{"formula": "chalcopyrite As₂SiZn", "case": "-3% (100) biaxial strain, out-of-plane dimension fixed", "xc": "GGA-PBEsol", "mean distance to the nearest neighbour [Å]": 2.339, "shortest distance from Si to its first shell of neighbours [Å]": 2.322, "longest distance from Si to its first shell of neighbours [Å]": 2.326}
{"formula": "CdMoO₆Se", "case": "sheet, isotropic in-plane strain of +1%", "xc": "r²SCAN", "mean distance to the nearest neighbour [Å]": 1.807, "height between the outermost atoms [Å]": 7.778, "shortest distance from Mo to its first shell of neighbours [Å]": 1.700, "longest distance from Mo to its first shell of neighbours [Å]": 1.900}
{"formula": "Rh2Co3Cu3Al8", "sg": "Pmm2", "case": "+3.38% shear strain between [100] and [010]", "xc": "GGA-PBEsol", "mean distance to the nearest neighbour [Å]": 2.464, "shortest distance from Co to its first shell of neighbours [Å]": 2.421, "longest distance from Co to its first shell of neighbours [Å]": 2.511}
{"formula": "SnNBr", "case": "sheet", "xc": "GGA-PBE", "mean distance to the nearest neighbour [Å]": 2.352, "height between the outermost atoms [Å]": 5.980, "lattice constant a [Å]": 3.599, "lattice constant b [Å]": 4.183, "mean distance from the Sn site to its 4 nearest neighbours [Å]": 2.187}
{"formula": "spinel Al₂Se₄Zn", "case": "lattice fixed to that of ZnMn₂Se₄", "xc": "GGA-PBEsol", "mean distance to the nearest neighbour [Å]": 2.448, "mean distance from the Al site to its 6 nearest neighbours [Å]": 2.527}
{"formula": "Sb8Se3S", "sg": "P3m1", "case": "on the lattice of Bi8Se3S", "xc": "PBE+D3(BJ)", "mean distance to the nearest neighbour [Å]": 2.901, "mean distance from the Sb site to its first shell of neighbours [Å]": 3.052}
{"formula": "black As", "case": "uniaxial strain ∥ [001]: +3%, transverse dimensions constant", "xc": "PBE+D3(BJ)", "mean distance to the nearest neighbour [Å]": 2.490, "shortest distance from As to its first shell of neighbours [Å]": 2.490, "longest distance from As to its first shell of neighbours [Å]": 2.516}
{"formula": "BiSeTeTl", "sg": "R3m, no. 160", "case": "-3% (0001) biaxial strain, out-of-plane dimension fixed", "xc": "GGA-PBEsol", "mean distance to the nearest neighbour [Å]": 3.009, "shortest distance from Se to its first shell of neighbours [Å]": 2.948, "longest distance from Se to its first shell of neighbours [Å]": 3.075}